First-principles data

Mg2ScO3 (Immm, #71); DFT (r2SCAN); shear modulus 118 GPa; Young's modulus 285 GPa
Ta4SnC2 (Cmcm, #63); DFT (r2SCAN); formation energy -0.33 eV per atom